Relaxed structures from a DFT study of a CuInP2S6-type monolayer of CuAlP2S6

They can include metastable forms, forms that only their symmetry keeps from distorting, and reference structures, such as a clean host or a free molecule. Many lattices were held, and may come from another functional.

A free-standing sheet (1 Al, 1 Cu, 2 P and 6 S atoms), relaxed in r2SCAN+rVV10 with the lattice free:
10
Lattice="5.1501 -2.9734 0 5.1501 2.9734 0 0 0 18" pbc="T T F"
S 5.24 -1.007 7.397
S 8.553 -0.905 7.397
S 6.808 1.912 7.397
P 0 0 7.872
Al 6.867 0 8.821
P 0 0 10.051
Cu 3.433 0 10.257
S 6.743 -1.805 10.606
S 8.492 0.795 10.606
S 5.365 1.01 10.606

A free-standing sheet (1 Al, 1 Cu, 2 P and 6 S atoms), relaxed in r2SCAN+rVV10:
10
Lattice="5.1501 -2.9734 0 5.1501 2.9734 0 0 0 18" pbc="T T F"
S 5.232 -0.988 7.447
S 8.54 -0.922 7.447
S 6.829 1.91 7.447
P 0 0 7.914
Cu 3.433 0 9
Al 6.867 0 9
P 0 0 10.086
S 6.829 -1.91 10.553
S 8.54 0.922 10.553
S 5.232 0.988 10.553

A free-standing sheet (1 Al, 1 Cu, 2 P and 6 S atoms), relaxed in r2SCAN+rVV10:
10
Lattice="5.1501 -2.9734 0 5.1501 2.9734 0 0 0 18" pbc="T T F"
S 5.24 -1.007 7.4
S 8.552 -0.905 7.399
S 6.807 1.913 7.399
P 0 0 7.874
Al 6.866 0 8.823
P 0 0 10.053
Cu 3.434 0 10.258
S 6.743 -1.805 10.608
S 8.493 0.795 10.608
S 5.366 1.009 10.607

A free-standing sheet (1 Al, 1 Cu, 2 P and 6 S atoms), relaxed in r2SCAN+rVV10 with the lattice free:
10
Lattice="5.0886 -2.9379 0 5.0886 2.9379 0 0 0 18" pbc="T T F"
S 5.164 -0.961 7.438
S 8.428 -0.923 7.438
S 6.762 1.884 7.438
P 0 0 7.912
Cu 3.392 0 9
Al 6.785 0 9
P 0 0 10.088
S 6.762 -1.884 10.562
S 8.428 0.923 10.562
S 5.164 0.961 10.562

A free-standing sheet (1 Al, 1 Cu, 2 P and 6 S atoms), relaxed in r2SCAN+rVV10:
10
Lattice="5.1501 -2.9734 0 5.1501 2.9734 0 0 0 18" pbc="T T F"
S 5.217 -1.006 7.428
S 6.791 1.888 7.434
S 8.512 -0.945 7.465
P 5.129 2.954 7.913
Cu 3.654 0 9
Al 6.849 0 9
P 5.129 -2.954 10.087
S 8.512 0.945 10.535
S 6.791 -1.888 10.566
S 5.217 1.006 10.572

A free-standing sheet (1 Al, 1 Cu, 2 P and 6 S atoms), relaxed in r2SCAN+rVV10:
10
Lattice="5.1501 -2.9734 0 5.1501 2.9734 0 0 0 18" pbc="T T F"
S 5.269 -1.001 7.43
S 6.851 1.895 7.445
S 8.565 -0.933 7.455
P 0.02 0 7.913
Cu 3.215 0 9
Al 6.875 0 9
P 0.02 0 10.087
S 8.565 0.933 10.545
S 6.851 -1.895 10.555
S 5.269 1.001 10.57

A free-standing sheet (1 Al, 1 Cu, 2 P and 6 S atoms), relaxed in r2SCAN+rVV10 while held at one point of the path of reversal:
10
Lattice="5.1501 -2.9734 0 5.1501 2.9734 0 0 0 18" pbc="T T F"
S 5.263 -0.996 7.448
S 8.561 -0.929 7.467
S 6.846 1.899 7.455
P 0.017 0.002 7.926
Cu 3.237 -0.016 9.013
Al 6.874 0.001 9.013
P 0.02 0.001 10.099
S 6.852 -1.897 10.566
S 8.564 0.933 10.558
S 5.267 1.001 10.582

A free-standing sheet (2 Al, 2 Cu, 4 P and 12 S atoms), relaxed in r2SCAN+rVV10:
20
Lattice="5.1501 -2.9734 0 10.3003 5.9469 0 0 0 18" pbc="T T F"
S 5.24 -1.007 7.396
S 8.553 -0.905 7.396
S 6.808 1.912 7.396
S 10.39 1.966 7.396
S 13.703 2.068 7.396
S 11.958 4.886 7.396
P 0 0 7.87
P 5.15 2.973 7.87
Al 6.867 0 8.819
Al 12.017 2.973 8.819
P 0 0 10.049
P 5.15 2.973 10.049
Cu 3.433 0 10.255
Cu 8.584 2.973 10.255
S 6.743 -1.805 10.604
S 8.492 0.795 10.604
S 5.365 1.01 10.604
S 11.893 1.168 10.604
S 13.642 3.769 10.604
S 10.515 3.983 10.604

A free-standing sheet (1 Al, 1 Cu, 2 P and 6 S atoms), relaxed in r2SCAN with the lattice free:
10
Lattice="5.1696 -2.9847 0 5.1696 2.9847 0 0 0 18" pbc="T T F"
S 5.275 -1.02 7.421
S 8.585 -0.891 7.421
S 6.818 1.911 7.421
P 0 0 7.9
Al 6.893 0 8.845
P 0 0 10.08
Cu 3.446 0 10.327
S 6.765 -1.816 10.635
S 8.529 0.797 10.635
S 5.384 1.019 10.635

A free-standing sheet (1 Al, 1 Cu, 2 P and 6 S atoms), relaxed in r2SCAN:
10
Lattice="5.1696 -2.9847 0 5.1696 2.9847 0 0 0 18" pbc="T T F"
S 5.256 -0.998 7.447
S 8.576 -0.919 7.447
S 6.847 1.917 7.447
P 0 0 7.914
Cu 3.446 0 9
Al 6.893 0 9
P 0 0 10.086
S 6.847 -1.917 10.553
S 8.576 0.919 10.553
S 5.256 0.998 10.553

A free-standing sheet (1 Al, 1 Cu, 2 P and 6 S atoms), relaxed in r2SCAN:
10
Lattice="5.1696 -2.9847 0 5.1696 2.9847 0 0 0 18" pbc="T T F"
S 5.274 -1.02 7.395
S 8.585 -0.891 7.395
S 6.817 1.911 7.394
P 0 0 7.874
Al 6.892 0.001 8.819
P 0.001 0 10.055
Cu 3.447 0 10.309
S 6.765 -1.816 10.611
S 8.53 0.796 10.611
S 5.386 1.018 10.61

A free-standing sheet (1 Al, 1 Cu, 2 P and 6 S atoms), relaxed in r2SCAN with the lattice free:
10
Lattice="5.107 -2.9485 0 5.107 2.9485 0 0 0 18" pbc="T T F"
S 5.187 -0.971 7.438
S 8.461 -0.919 7.438
S 6.779 1.89 7.438
P 0 0 7.912
Cu 3.405 0 9
Al 6.809 0 9
P 0 0 10.088
S 6.779 -1.89 10.562
S 8.461 0.919 10.562
S 5.187 0.971 10.562

A free-standing sheet (1 Al, 1 Cu, 2 P and 6 S atoms), relaxed in r2SCAN:
10
Lattice="5.1696 -2.9847 0 5.1696 2.9847 0 0 0 18" pbc="T T F"
S 5.24 -1.041 7.404
S 6.78 1.865 7.418
S 8.533 -0.972 7.49
P 5.137 2.947 7.913
Cu 3.792 0 9
Al 6.864 0 9
P 5.137 -2.947 10.087
S 8.533 0.972 10.51
S 6.78 -1.865 10.582
S 5.24 1.041 10.596

A free-standing sheet (1 Al, 1 Cu, 2 P and 6 S atoms), relaxed in r2SCAN:
10
Lattice="5.1696 -2.9847 0 5.1696 2.9847 0 0 0 18" pbc="T T F"
S 5.304 -1.017 7.422
S 6.873 1.897 7.445
S 8.605 -0.933 7.457
P 0.024 -0.001 7.913
Cu 3.182 0 9
Al 6.902 0 9
P 0.024 0.001 10.087
S 8.605 0.933 10.543
S 6.873 -1.897 10.555
S 5.304 1.017 10.578

A free-standing sheet (1 Al, 1 Cu, 2 P and 6 S atoms), relaxed in r2SCAN while held at one point of the path of reversal:
10
Lattice="5.1696 -2.9847 0 5.1696 2.9847 0 0 0 18" pbc="T T F"
S 5.298 -1.012 7.443
S 8.602 -0.928 7.471
S 6.869 1.9 7.458
P 0.021 0.001 7.929
Cu 3.193 -0.014 9.016
Al 6.902 0.002 9.016
P 0.025 0.001 10.102
S 6.875 -1.898 10.568
S 8.605 0.931 10.561
S 5.305 1.016 10.592

A free-standing sheet (2 Al, 2 Cu, 4 P and 12 S atoms), relaxed in r2SCAN:
20
Lattice="5.1696 -2.9847 0 10.3393 5.9694 0 0 0 18" pbc="T T F"
S 5.379 -0.998 7.319
S 13.712 2.13 7.33
S 11.916 4.818 7.298
S 8.558 -0.792 7.432
S 6.822 1.866 7.48
S 10.468 1.947 7.474
Cu 3.432 0.002 7.608
P 15.455 2.986 7.844
P 5.225 2.984 7.976
Al 12.102 2.957 8.949
Al 6.849 0.021 9.051
P 5.142 -2.937 10.024
P 5.198 2.939 10.156
Cu 8.625 2.973 10.392
S 6.792 -1.9 10.526
S 13.714 3.856 10.52
S 10.544 4.031 10.568
S 8.554 0.79 10.702
S 5.328 1.002 10.67
S 11.955 1.174 10.681

A free-standing sheet (2 Al, 2 Cu, 4 P and 12 S atoms), relaxed in r2SCAN:
20
Lattice="5.1696 -2.9847 0 10.3393 5.9694 0 0 0 18" pbc="T T F"
S 5.275 -1.02 7.391
S 8.585 -0.891 7.391
S 6.818 1.911 7.391
S 10.445 1.964 7.391
S 13.755 2.094 7.391
S 11.988 4.896 7.391
P 0 0 7.871
P 5.17 2.985 7.871
Al 6.893 0 8.816
Al 12.062 2.985 8.816
P 0 0 10.052
P 5.17 2.985 10.052
Cu 3.446 0 10.306
Cu 8.616 2.985 10.306
S 6.764 -1.815 10.607
S 8.529 0.796 10.607
S 5.385 1.019 10.607
S 11.934 1.169 10.607
S 13.699 3.781 10.607
S 10.555 4.004 10.607

A free-standing sheet (1 Al, 1 Cu, 2 P and 6 S atoms), relaxed in PBEsol with the lattice free:
10
Lattice="5.1225 -2.9575 0 5.1225 2.9575 0 0 0 18" pbc="T T F"
S 5.203 -0.982 7.426
S 8.494 -0.918 7.426
S 6.793 1.9 7.426
P 0 0 7.895
Al 6.83 0 8.86
P 0 0 10.08
Cu 3.415 0 10.283
S 6.719 -1.778 10.642
S 8.425 0.793 10.642
S 5.346 0.985 10.642

A free-standing sheet (1 Al, 1 Cu, 2 P and 6 S atoms), relaxed in PBEsol:
10
Lattice="5.1225 -2.9575 0 5.1225 2.9575 0 0 0 18" pbc="T T F"
S 5.188 -0.959 7.452
S 8.482 -0.942 7.452
S 6.82 1.901 7.452
P 0 0 7.911
Cu 3.415 0 9
Al 6.83 0 9
P 0 0 10.089
S 6.82 -1.901 10.548
S 8.482 0.942 10.548
S 5.188 0.959 10.548

A free-standing sheet (1 Al, 1 Cu, 2 P and 6 S atoms), relaxed in PBEsol:
10
Lattice="5.1225 -2.9575 0 5.1225 2.9575 0 0 0 18" pbc="T T F"
S 5.202 -0.982 7.396
S 8.494 -0.918 7.395
S 6.793 1.9 7.395
P 0 0 7.865
Al 6.83 0 8.83
P 0 0 10.049
Cu 3.416 0 10.252
S 6.719 -1.779 10.611
S 8.426 0.792 10.612
S 5.346 0.985 10.612

A free-standing sheet (1 Al, 1 Cu, 2 P and 6 S atoms), relaxed in PBEsol with the lattice free:
10
Lattice="5.0564 -2.9193 0 5.0564 2.9193 0 0 0 18" pbc="T T F"
S 5.118 -0.932 7.44
S 8.361 -0.941 7.44
S 6.747 1.872 7.44
P 0 0 7.91
Cu 3.371 0 9
Al 6.742 0 9
P 0 0 10.09
S 6.747 -1.872 10.56
S 5.118 0.932 10.56
S 8.361 0.941 10.56

A free-standing sheet (1 Al, 1 Cu, 2 P and 6 S atoms), relaxed in PBEsol:
10
Lattice="5.1225 -2.9575 0 5.1225 2.9575 0 0 0 18" pbc="T T F"
S 5.184 -1.023 7.387
S 6.741 1.831 7.414
S 8.434 -1.017 7.513
P 5.087 2.906 7.911
Cu 3.791 0 9
Al 6.786 0 9
P 5.087 -2.906 10.089
S 8.434 1.017 10.487
S 6.741 -1.831 10.586
S 5.184 1.023 10.613

A free-standing sheet (1 Al, 1 Cu, 2 P and 6 S atoms), relaxed in PBEsol:
10
Lattice="5.1225 -2.9575 0 5.1225 2.9575 0 0 0 18" pbc="T T F"
S 5.234 -0.978 7.429
S 6.84 1.879 7.444
S 8.508 -0.959 7.467
P 0.023 -0.002 7.911
Cu 3.175 0 9
Al 6.839 0 9
P 0.023 0.002 10.089
S 8.508 0.959 10.533
S 6.84 -1.879 10.556
S 5.234 0.978 10.571

A free-standing sheet (1 Al, 1 Cu, 2 P and 6 S atoms), relaxed in PBEsol while held at one point of the path of reversal:
10
Lattice="5.1225 -2.9575 0 5.1225 2.9575 0 0 0 18" pbc="T T F"
S 5.227 -0.972 7.451
S 8.505 -0.954 7.48
S 6.836 1.883 7.457
P 0.02 0.001 7.926
Cu 3.191 -0.014 9.016
Al 6.838 0.002 9.016
P 0.023 0.002 10.104
S 6.842 -1.882 10.569
S 5.233 0.977 10.584
S 8.508 0.957 10.551

A free-standing sheet (2 Al, 2 Cu, 4 P and 12 S atoms), relaxed in PBEsol:
20
Lattice="5.1225 -2.9575 0 10.245 5.9149 0 0 0 18" pbc="T T F"
S 5.343 -0.965 7.311
S 13.565 2.092 7.325
S 11.821 4.75 7.285
S 8.459 -0.79 7.422
S 6.79 1.852 7.482
S 10.349 1.959 7.479
Cu 3.4 -0.004 7.636
P 15.314 2.957 7.838
P 5.175 2.96 7.976
Al 11.992 2.931 8.948
Al 6.787 0.021 9.052
P 5.098 -2.911 10.024
P 5.149 2.911 10.162
Cu 8.542 2.942 10.364
S 6.767 -1.888 10.521
S 13.576 3.849 10.518
S 10.454 3.973 10.578
S 8.448 0.783 10.715
S 5.275 0.963 10.675
S 11.86 1.187 10.689

A free-standing sheet (2 Al, 2 Cu, 4 P and 12 S atoms), relaxed in PBEsol:
20
Lattice="5.1225 -2.9575 0 10.245 5.9149 0 0 0 18" pbc="T T F"
S 5.203 -0.982 7.392
S 8.494 -0.918 7.392
S 6.793 1.9 7.392
S 10.326 1.975 7.392
S 13.616 2.04 7.392
S 11.915 4.857 7.392
P 0 0 7.861
P 5.122 2.957 7.861
Al 6.83 0 8.827
Al 11.952 2.957 8.827
P 0 0 10.046
P 5.122 2.957 10.046
Cu 3.415 0 10.249
Cu 8.537 2.957 10.249
S 6.719 -1.778 10.608
S 8.425 0.793 10.608
S 5.346 0.985 10.608
S 11.841 1.179 10.608
S 13.548 3.75 10.608
S 10.468 3.943 10.608

A free-standing sheet (1 Al, 1 Cu, 2 P and 6 S atoms), relaxed in LDA with the lattice free:
10
Lattice="5.0762 -2.9307 0 5.0762 2.9307 0 0 0 18" pbc="T T F"
S 5.132 -0.959 7.44
S 8.417 -0.937 7.44
S 6.755 1.897 7.44
P 0 0 7.898
Al 6.768 0 8.855
P 0 0 10.073
Cu 3.384 0 10.284
S 6.665 -1.755 10.629
S 8.34 0.788 10.629
S 5.3 0.967 10.629

A free-standing sheet (1 Al, 1 Cu, 2 P and 6 S atoms), relaxed in LDA:
10
Lattice="5.0762 -2.9307 0 5.0762 2.9307 0 0 0 18" pbc="T T F"
S 5.131 -0.959 7.41
S 8.417 -0.937 7.409
S 6.755 1.897 7.409
P 0 0 7.867
Al 6.768 0 8.824
P 0 0 10.042
Cu 3.385 0 10.252
S 6.665 -1.755 10.598
S 8.34 0.787 10.598
S 5.301 0.967 10.598

A free-standing sheet (1 Al, 1 Cu, 2 P and 6 S atoms), relaxed in LDA with the lattice free:
10
Lattice="5.0137 -2.8946 0 5.0137 2.8946 0 0 0 18" pbc="T T F"
S 5.065 -0.913 7.453
S 8.285 -0.947 7.453
S 6.705 1.859 7.453
P 0 0 7.914
Cu 3.342 0 9
Al 6.685 0 9
P 0 0 10.086
S 6.705 -1.859 10.547
S 5.065 0.913 10.547
S 8.285 0.947 10.547

A free-standing sheet (1 Al, 1 Cu, 2 P and 6 S atoms), relaxed in LDA:
10
Lattice="5.0762 -2.9307 0 5.0762 2.9307 0 0 0 18" pbc="T T F"
S 5.132 -0.938 7.466
S 8.401 -0.95 7.467
S 6.776 1.888 7.465
P 0.001 0 7.915
Cu 3.372 0 9
Al 6.769 0 9
P 0.001 0 10.085
S 6.776 -1.888 10.535
S 5.132 0.938 10.534
S 8.401 0.95 10.533

A free-standing sheet (1 Al, 1 Cu, 2 P and 6 S atoms), relaxed in LDA while held at one point of the path of reversal:
10
Lattice="5.0762 -2.9307 0 5.0762 2.9307 0 0 0 18" pbc="T T F"
S 5.129 -0.936 7.465
S 8.397 -0.947 7.466
S 6.771 1.89 7.466
P 10.149 0.001 7.915
Cu 3.411 -0.018 9
Al 6.767 0 9.001
P 5.074 -2.928 10.085
S 6.771 -1.886 10.535
S 5.126 0.941 10.534
S 8.396 0.952 10.533

A free-standing sheet (2 Al, 2 Cu, 4 P and 12 S atoms), relaxed in LDA:
20
Lattice="5.0762 -2.9307 0 10.1523 5.8615 0 0 0 18" pbc="T T F"
S 5.296 -0.953 7.316
S 13.435 2.048 7.348
S 11.724 4.699 7.295
S 8.378 -0.785 7.424
S 6.749 1.848 7.496
S 10.234 1.961 7.501
Cu 3.371 -0.004 7.634
P 15.176 2.924 7.845
P 5.128 2.939 7.98
Al 6.729 0.02 9.047
Al 11.881 2.906 8.953
P 5.057 -2.881 10.02
P 5.097 2.881 10.155
Cu 8.463 2.917 10.367
S 6.733 -1.879 10.499
S 13.455 3.838 10.504
S 10.36 3.932 10.576
S 8.36 0.78 10.705
S 5.208 0.936 10.652
S 11.756 1.179 10.684

A free-standing sheet (2 Al, 2 Cu, 4 P and 12 S atoms), relaxed in LDA:
20
Lattice="5.0762 -2.9307 0 10.1523 5.8615 0 0 0 18" pbc="T T F"
S 5.132 -0.959 7.406
S 8.417 -0.937 7.406
S 6.755 1.897 7.406
S 10.208 1.971 7.406
S 13.493 1.994 7.406
S 11.832 4.827 7.406
P 0 0 7.863
P 5.076 2.931 7.863
Al 6.768 0 8.82
Al 11.844 2.931 8.82
P 0 0 10.038
P 5.076 2.931 10.038
Cu 3.384 0 10.249
Cu 8.46 2.931 10.249
S 6.665 -1.755 10.594
S 8.34 0.788 10.594
S 5.3 0.967 10.594
S 11.741 1.176 10.594
S 13.416 3.719 10.594
S 10.376 3.898 10.594

A free-standing sheet (2 Al, 2 Cu, 4 P and 12 S atoms), loosely relaxed in r2SCAN+rVV10:
20
Lattice="5.1501 -2.9734 0 10.3003 5.9469 0 0 0 18" pbc="T T F"
S 5.294 -1.094 7.314
S 13.591 2.004 7.341
S 11.811 4.693 7.298
S 8.459 -0.891 7.427
S 6.746 1.772 7.486
S 10.346 1.855 7.488
Cu 3.355 -0.101 7.644
P 10.183 5.843 7.845
P 5.138 2.878 7.977
Al 6.758 -0.08 9.045
Al 11.991 2.846 8.955
P 10.212 5.895 10.022
P 5.108 2.825 10.155
Cu 8.525 2.86 10.352
S 6.723 -2 10.512
S 13.601 3.76 10.515
S 10.438 3.913 10.573
S 8.447 0.687 10.702
S 5.229 0.884 10.659
S 11.845 1.07 10.686

A free-standing sheet (2 Al, 2 Cu, 4 P and 12 S atoms), loosely relaxed in r2SCAN+rVV10:
20
Lattice="10.3003 -5.9469 0 5.1501 2.9734 0 0 0 18" pbc="T T F"
S 10.391 -3.951 7.349
S 13.591 -3.758 7.311
S 6.692 1.779 7.331
S 5.26 -1.042 7.415
S 11.861 -1.071 7.456
S 8.443 -0.962 7.558
Cu 3.352 0.013 7.683
P 10.263 -5.924 7.846
P 10.21 -0.035 7.988
Cu 8.945 -2.98 9.009
Al 11.956 -2.938 9.023
Al 6.808 -0.003 9.142
P 10.284 -5.903 10.026
P 10.204 0.027 10.163
S 13.664 -1.969 10.446
S 11.935 -4.835 10.5
S 10.369 -1.971 10.621
S 5.171 1.074 10.564
S 6.694 -1.87 10.668
S 8.446 0.893 10.65
